Simulation summary

Calculations on Zr2Ti2MoC4 (#8) (ε_biax = -1.5% in the (001) plane) with r2SCAN yield an average DOS within approximately ±0.2 eV of the Fermi level of 0.420 states/eV per atom, a ΔE vs. the undeformed cell of 8.811 meV/atom and an average in-plane stress (tensile positive) of -7.582 GPa.

Calculations on AlSb (Cmcm) with r²SCAN-L (remark: doubtful: it relaxed to a cell whose proportions differ from the given one's by over 8%) yield an average DOS within approximately ±0.2 eV of the Fermi level of 0.404 states/eV per atom, a mean Fermi velocity ⟨v_F⟩ of 7.088 10⁵ m/s and a relative total energy (Cm phase taken as zero) of -147.7 meV/atom.

With r2SCAN, we obtain for FeCo2Ga (#225) an average DOS within approximately ±0.2 eV of the Fermi level of 0.398 states/eV per atom, a mean Fermi velocity ⟨v_F⟩ of 4.919 10⁵ m/s, a spin polarization ratio near the Fermi energy of -7.70 %, a Voigt–Reuss–Hill shear modulus of 105.0 GPa, a Young's modulus (Voigt–Reuss–Hill average) of 268.4 GPa and a single-crystal elastic constant C11 of 281.9 GPa.

Calculations on Ti3CrCN (#38) with r2SCAN yield an average DOS within approximately ±0.2 eV of the Fermi level of 0.404 states/eV per atom, a spin polarization ratio near the Fermi energy of -11.17 % and a highest spin moment of any atom of 1.395 μB.

Calculations on CoPt2Cu2 (#164) (+2.4% strain along the [0001] axis, no transverse cell relaxation) with PBEsol yield an average DOS within approximately ±0.2 eV of the Fermi level of 0.815 states/eV per atom, a spin polarization ratio near the Fermi energy of -54.81 %, a highest spin moment of any atom of 1.867 μB, a local orbital moment on the most magnetic species of 0.106 μB, a ΔE vs. the undeformed cell of 7.442 meV/atom and a uniaxial stress (tension positive) of 7.614 GPa.

Calculations on WNiP (#189) (-2.4% axial strain in the [0001] direction) with HSE06 yield an average DOS within approximately ±0.2 eV of the Fermi level of 0.551 states/eV per atom.

Calculations on Hf4Nb4Mo (I4/mmm) with r2SCAN yield an average DOS within approximately ±0.2 eV of the Fermi level of 1.397 states/eV per atom.

Calculations on CaMgCoGa2 (#123) with r2SCAN yield an average DOS within approximately ±0.2 eV of the Fermi level of 0.243 states/eV per atom, a spin polarization ratio near the Fermi energy of 67.86 % and a highest spin moment of any atom of 0.914 μB.

Calculations on Au2NiSn (R3m) (+5.4% shear strain between [1-100] and [0001]) with HISS yield an average DOS within approximately ±0.2 eV of the Fermi level of 0.335 states/eV per atom, a mean Fermi velocity ⟨v_F⟩ of 9.573 10⁵ m/s, a ΔE vs. the undeformed cell of 2.413 meV/atom and a shear stress component of 0.764 GPa.

Calculations on CaMn2C2 (#70) (antiferromagnetic order between adjacent (010) planes) with v2-sregTM yield an average DOS within approximately ±0.2 eV of the Fermi level of 0.895 states/eV per atom and a highest spin moment of any atom of 0.581 μB.

With PBEsol, we obtain for NbGe (#71) (-0.75% axial strain in the [100] direction) an average DOS within approximately ±0.2 eV of the Fermi level of 0.329 states/eV per atom, a mean Fermi velocity ⟨v_F⟩ of 3.101 10⁵ m/s, a ΔE vs. the undeformed cell of 0.465 meV/atom and a uniaxial stress (tension positive) of -0.837 GPa.

Calculations on CrFe4Rh (#216) with vdW-DF2 (remark: doubtful) yield an average DOS within approximately ±0.2 eV of the Fermi level of 0.876 states/eV per atom, a spin polarization ratio near the Fermi energy of 25.53 %, a highest spin moment of any atom of 1.902 μB, a magnetocrystalline anisotropy energy (positive for an easy axis) of 0.000 meV/atom, a uniaxial magnetocrystalline anisotropy constant K_u (positive for easy axis) of 0.000 MJ/m³ and a local orbital moment on the most magnetic species of 0.011 μB.

Calculations on Pt5CuP (#123) with BEEF-vdW yield an average DOS within approximately ±0.2 eV of the Fermi level of 0.810 states/eV per atom.

With PBEsol, we obtain for MgCrMn2B4 (#47) an average DOS within approximately ±0.2 eV of the Fermi level of 0.447 states/eV per atom, a Voigt–Reuss–Hill shear modulus of 152.1 GPa, a Young's modulus (Voigt–Reuss–Hill average) of 362.9 GPa, a Voigt-Reuss-Hill Poisson ratio ν_VRH of 0.194, a longitudinal wave velocity of the polycrystalline aggregate of 8.638 km/s and an isotropic aggregate V_S of 5.325 km/s.

Calculations on Hg2MgTe3 (#164) with r2SCAN yield an average DOS within approximately ±0.2 eV of the Fermi level of 0.550 states/eV per atom.

With PBEsol, we obtain for ε-tantalum(III) nitride (#189) an average DOS within approximately ±0.2 eV of the Fermi level of 0.098 states/eV per atom.

Calculations on TiV3C3 (#160) (ε_biax = -3% in the (0001) plane) with PBEsol yield an average DOS within approximately ±0.2 eV of the Fermi level of 0.557 states/eV per atom, a ΔE vs. the undeformed cell of 24.46 meV/atom and an average in-plane stress (tensile positive) of -14.04 GPa.

With PBEsol, we obtain for Be5Fe (#216) an average DOS within approximately ±0.2 eV of the Fermi level of 0.539 states/eV per atom, a spin polarization ratio near the Fermi energy of -55.96 %, a highest spin moment of any atom of 1.281 μB, a magnetocrystalline anisotropy energy (positive for an easy axis) of 0.000 meV/atom, a uniaxial magnetocrystalline anisotropy constant K_u (positive for easy axis) of 0.000 MJ/m³ and a local orbital moment on the most magnetic species of 0.098 μB.

Calculations on TaIrCo4 (#216) (ε_biax = +1.5% in the (001) plane, all other strains zero) with HSE06 yield an average DOS within approximately ±0.2 eV of the Fermi level of 0.383 states/eV per atom, a spin polarization ratio near the Fermi energy of -80.34 % and a highest spin moment of any atom of 2.128 μB.

With N12, we obtain for Ba2ZnAl (Imm2) (-2.25% biaxial strain in the (100) plane, other dimensions held) (remark: doubtful: the k-mesh, or the interpolation on it, may be too coarse) an average DOS within approximately ±0.2 eV of the Fermi level of 0.726 states/eV per atom, a mean Fermi velocity ⟨v_F⟩ of 3.711 10⁵ m/s and a ΔE vs. the undeformed cell of 8.156 meV/atom.

With LDA, we obtain for Nb2TiMo (P4/mmm) (+1% uniaxial strain along [001]) an average DOS within approximately ±0.2 eV of the Fermi level of 1.310 states/eV per atom, a mean Fermi velocity ⟨v_F⟩ of 4.094 10⁵ m/s, a ΔE vs. the undeformed cell of 0.636 meV/atom and a uniaxial stress (tension positive) of 1.700 GPa.

Calculations on CoAgCuAl (#47) with PBEsol yield an average DOS within approximately ±0.2 eV of the Fermi level of 0.534 states/eV per atom and a mean Fermi velocity ⟨v_F⟩ of 3.115 10⁵ m/s.

Calculations on In3Al2Sb3P2 (#12) with PBEsol+D3 (remark: doubtful) yield an average DOS within approximately ±0.2 eV of the Fermi level of 0.346 states/eV per atom.

Calculations on VNi2Ge (I4/mmm) with PBEsol+SOC yield an average DOS within approximately ±0.2 eV of the Fermi level of 1.114 states/eV per atom, a highest spin moment of any atom of 0.548 μB and a maximum absolute site-resolved orbital moment m_orb of 0.003 μB.

Calculations on Ti4IrAu (P4/mmm) with r2SCAN (remark: doubtful: the average over energy may be far from the value at the Fermi level itself, and can even change the other way) yield an average DOS within approximately ±0.2 eV of the Fermi level of 0.453 states/eV per atom.

Calculations on CoNi5In2 (#139) with PBEsol yield an average DOS within approximately ±0.2 eV of the Fermi level of 1.093 states/eV per atom, a spin polarization ratio near the Fermi energy of -68.87 %, a Voigt–Reuss–Hill shear modulus of 72.09 GPa, a Young's modulus (Voigt–Reuss–Hill average) of 190.6 GPa, a single-crystal elastic constant C11 of 299.7 GPa and a single-crystal elastic constant C12 of 78.63 GPa.

Calculations on Mg4In4Sn (#8) with PBEsol yield an average DOS within approximately ±0.2 eV of the Fermi level of 0.416 states/eV per atom.

With r2SCAN, we obtain for Y2Nb2CSi2 (#12) (lattice parameters set to Y2Cr2CSi2 values) an average DOS within approximately ±0.2 eV of the Fermi level of 0.652 states/eV per atom.

With HSE06, we obtain for PdCuAuIn (#47) an average DOS within approximately ±0.2 eV of the Fermi level of 0.278 states/eV per atom and a mean Fermi velocity ⟨v_F⟩ of 10.10 10⁵ m/s.

With HSE06+D3(BJ), we obtain for iridium(IV) selenide (#166) (remark: doubtful: the average over energy may be far from the value at the Fermi level itself, and can even change the other way) an average DOS within approximately ±0.2 eV of the Fermi level of 0.625 states/eV per atom.

Calculations on TaTiCo6 (#107) with PBEsol+SOC yield an average DOS within approximately ±0.2 eV of the Fermi level of 1.117 states/eV per atom, a highest spin moment of any atom of 1.260 μB and a maximum absolute site-resolved orbital moment m_orb of 0.069 μB.

Calculations on VCrMnGe (#216) with PBEsol (remark: doubtful) yield an average DOS within approximately ±0.2 eV of the Fermi level of 0.806 states/eV per atom, a mean Fermi velocity ⟨v_F⟩ of 2.013 10⁵ m/s, a spin polarization ratio near the Fermi energy of -70.53 %, a Voigt–Reuss–Hill shear modulus of 93.64 GPa, a Young's modulus (Voigt–Reuss–Hill average) of 246.4 GPa and a single-crystal elastic constant C11 of 304.5 GPa.